Calculated properties

DFT-HSE06 predicts that the C$_{\mathrm{Al}}$–Zr$_{\mathrm{Al}}$ center in α-Al$_2$O$_3$ (R$\bar{3}$c) (remark: C_Al–Zr_Al(0) has rearranged away from the named sites) has a metastable donor level (+/0) above E$_v$ of 4.07 eV, a metastable donor level (+/0) below E$_c$ of 4.03 eV, a metastable acceptor level (0/-) above E$_v$ of 6.18 eV and a metastable acceptor level (0/-) below E$_c$ of 1.93 eV.
DFT-r2SCAN predicts that the (0001) surface of Mo9Se11 (P63/m) (ending in Se over 3 Mo, 3 Se and Mo3Se3) has a directionally averaged tensile surface stress of 0.1 N/m.